Within r²SCAN, SiC in Imm2 is found to have a distance from carbon to the furthest atom in its first coordination sphere of 1.627 angstrom.

Within r²SCAN, PbSi3CGe3 in Pmm2 (+3.6% biaxial strain in the (100) plane) is found to have a distance from carbon to the furthest atom in its first coordination sphere of 1.930 angstrom and an out-of-plane strain ε_⊥ for the (100) orientation of -1.292 %.

AgC₂N₃ in Pnma ((001) biaxial strain, ε = +1%) was studied in r²SCAN, where its distance from carbon to the furthest atom in its first coordination sphere equals 1.288 angstrom.